Simulation summary

- tetragonal strontium tungstate: derived from AMSET without the carriers' screening of phonons (r2SCAN's bands fitted to HSE06's, with spin-orbit coupling), and from the phonons' Boltzmann equation (r2SCAN) peak figure of merit with electrons at 900 K for the lattice scaled from 300 K 0.106
- tetragonal CuBe2AlTe4 in #121: derived from AMSET without the carriers' screening of phonons (r2SCAN's bands fitted to HSE06's, with spin-orbit coupling), and from the phonons' Boltzmann equation (r2SCAN+rVV10) peak figure of merit with electrons at 900 K for the lattice scaled from 300 K 0.588
- Cd3ZnSe4 in P-43m: derived from AMSET without the carriers' screening of phonons (r2SCAN's bands fitted to HSE06's, with spin-orbit coupling), and from the phonons' Boltzmann equation (r2SCAN+rVV10) peak figure of merit with electrons at 900 K for the lattice scaled from 300 K 0.285
- tetragonal Sc2UO6 in #136: derived from AMSET without the carriers' screening of phonons (r2SCAN's bands fitted to HSE06's, with spin-orbit coupling), and from the phonons' Boltzmann equation (r2SCAN) peak figure of merit with electrons at 900 K for the lattice scaled from 300 K 0.0030
- tetragonal Rb2HgSnTe4 in #121: derived from AMSET without the carriers' screening of phonons (r2SCAN's bands fitted to HSE06's, with spin-orbit coupling), and from the phonons' Boltzmann equation (r2SCAN+rVV10) peak figure of merit with electrons at 900 K for the lattice scaled from 300 K 0.972
- SrPo in Fm-3m: derived from AMSET without the carriers' screening of phonons (r2SCAN's bands fitted to HSE06's, with spin-orbit coupling), and from the phonons' Boltzmann equation (r2SCAN) peak figure of merit with electrons at 900 K for the lattice scaled from 300 K 0.571
- orthorhombic perovskite bismuth indate in #33: derived from AMSET without the carriers' screening of phonons (r2SCAN's bands fitted to HSE06's, with spin-orbit coupling), and from the phonons' Boltzmann equation (r2SCAN) peak figure of merit with electrons at 900 K for the lattice scaled from 300 K 0.154
- BaMg2O3 in Immm: derived from AMSET without the carriers' screening of phonons (r2SCAN's bands fitted to HSE06's, with spin-orbit coupling), and from the phonons' Boltzmann equation (r2SCAN) peak figure of merit with electrons at 900 K for the lattice scaled from 300 K 0.0706
- cubic Al8SbAs7 in #216: derived from AMSET without the carriers' screening of phonons (r2SCAN's bands fitted to HSE06's, with spin-orbit coupling), and from the phonons' Boltzmann equation (r2SCAN) peak figure of merit with electrons at 900 K for the lattice scaled from 300 K 0.131
- BeIn2O4 in Pnma: derived from AMSET without the carriers' screening of phonons (r2SCAN's bands fitted to HSE06's, with spin-orbit coupling), and from the phonons' Boltzmann equation (r2SCAN) peak figure of merit with electrons at 900 K for the lattice scaled from 300 K 0.050
- monoclinic InGa2Te3 in #12: derived from AMSET without the carriers' screening of phonons (r2SCAN's bands fitted to HSE06's, with spin-orbit coupling), and from the phonons' Boltzmann equation (r2SCAN+rVV10) peak figure of merit with electrons at 900 K for the lattice scaled from 300 K 0.8116
- tetragonal Al2MoO6 in #136: derived from AMSET without the carriers' screening of phonons (r2SCAN's bands fitted to HSE06's, with spin-orbit coupling), and from the phonons' Boltzmann equation (r2SCAN) peak figure of merit with electrons at 900 K for the lattice scaled from 300 K 0.055
- Ruddlesden-Popper Ba2ZrO4 in #139: derived from AMSET without the carriers' screening of phonons (r2SCAN's bands fitted to HSE06's, with spin-orbit coupling), and from the phonons' Boltzmann equation (r2SCAN) peak figure of merit with electrons at 900 K for the lattice scaled from 300 K 0.23
- HgBeS2 in I-42d: derived from AMSET without the carriers' screening of phonons (r2SCAN's bands fitted to HSE06's, with spin-orbit coupling), and from the phonons' Boltzmann equation (r2SCAN) peak figure of merit with electrons at 900 K for the lattice scaled from 300 K 0.343
- tetragonal Mg2PbGeP4 in #82: derived from AMSET without the carriers' screening of phonons (r2SCAN's bands fitted to HSE06's, with spin-orbit coupling), and from the phonons' Boltzmann equation (r2SCAN) peak figure of merit with electrons at 900 K for the lattice scaled from 300 K 0.323
- monoclinic NaGaW2O8 in #15, temperature: 300: derived from AMSET without the carriers' screening of phonons (r2SCAN's bands fitted to HSE06's, with spin-orbit coupling), and from the phonons' Boltzmann equation (r2SCAN+U) peak figure of merit with electrons at 900 K for the lattice scaled from 300 K 0.085
- trigonal Mg2CdO3 in #164: derived from AMSET without the carriers' screening of phonons (r2SCAN's bands fitted to HSE06's, with spin-orbit coupling), and from the phonons' Boltzmann equation (r2SCAN) peak figure of merit with electrons at 900 K for the lattice scaled from 300 K 0.0526
- rhombohedral CaMgS2 in #166: derived from AMSET without the carriers' screening of phonons (r2SCAN's bands fitted to HSE06's, with spin-orbit coupling), and from the phonons' Boltzmann equation (r2SCAN) peak figure of merit with electrons at 900 K for the lattice scaled from 300 K 0.283
- inverse spinel magnesium indium oxide in #74: derived from AMSET without the carriers' screening of phonons (r2SCAN's bands fitted to HSE06's, with spin-orbit coupling), and from the phonons' Boltzmann equation (r2SCAN) peak figure of merit with electrons at 900 K for the lattice scaled from 300 K 0.0376
- HgIn2S4 in Fd-3m: derived from AMSET without the carriers' screening of phonons (r2SCAN's bands fitted to HSE06's, with spin-orbit coupling), and from the phonons' Boltzmann equation (r2SCAN+rVV10) peak figure of merit with electrons at 900 K for the lattice scaled from 300 K 0.382
- monoclinic CaBi2O4 in #12: derived from AMSET without the carriers' screening of phonons (r2SCAN's bands fitted to HSE06's, with spin-orbit coupling), and from the phonons' Boltzmann equation (r2SCAN+rVV10) peak figure of merit with electrons at 900 K for the lattice scaled from 300 K 0.16
- rhombohedral TlYTe2 in #166: derived from AMSET without the carriers' screening of phonons (r2SCAN's bands fitted to HSE06's, with spin-orbit coupling), and from the phonons' Boltzmann equation (r2SCAN+rVV10) peak figure of merit with electrons at 900 K for the lattice scaled from 300 K 1.91
- orthorhombic Mg2InSbN4 in #31: derived from AMSET without the carriers' screening of phonons (r2SCAN's bands fitted to HSE06's, with spin-orbit coupling), and from the phonons' Boltzmann equation (r2SCAN) peak figure of merit with electrons at 900 K for the lattice scaled from 300 K 0.0269
- monoclinic BiScO4 in #13: derived from AMSET without the carriers' screening of phonons (r2SCAN's bands fitted to HSE06's, with spin-orbit coupling), and from the phonons' Boltzmann equation (r2SCAN+rVV10) peak figure of merit with electrons at 900 K for the lattice scaled from 300 K 0.080
- rhombohedral ZnPdF6 in #148: derived from AMSET without the carriers' screening of phonons (r2SCAN's bands fitted to HSE06's, with spin-orbit coupling), and from the phonons' Boltzmann equation (r2SCAN+rVV10) peak figure of merit with electrons at 900 K for the lattice scaled from 300 K 0.079
- monoclinic Zn2WO4 in #15: derived from AMSET without the carriers' screening of phonons (r2SCAN's bands fitted to HSE06's, with spin-orbit coupling), and from the phonons' Boltzmann equation (r2SCAN+U) peak figure of merit with electrons at 900 K for the lattice scaled from 300 K 0.421